Simulation summary

a free-standing slab model of the (011) surface of polar orthorhombic Pmn2_1 HfO2 containing 4 cation layers (Miller indices based on a 3.4 × 5.1 × 3.8 Å unit cell, unpassivated, surfaces named according to the polarization before relaxation) was studied in r2SCAN on r2SCAN+rVV10 geometries (remark: not checked against measurements; the film left that phase as it relaxed, and what it became depends on the search), where its slab energy in excess of the bulk crystal divided by the total area of both surfaces equals 0.987 J m⁻², its ΔE vs. bulk monoclinic (P21/c) equals 459.5 meV per cation and its vacuum level (VL) offset of the +P face with respect to the −P face equals 0.00 eV.